Computed values

Li-Mg-Pb compound Li<sub>2</sub>MgPb in Fm-3m, #225 by r²SCAN with the coupling to phonons => electronic specific heat coefficient γ calculated with r2SCAN 2.88 mJ/(mol K²)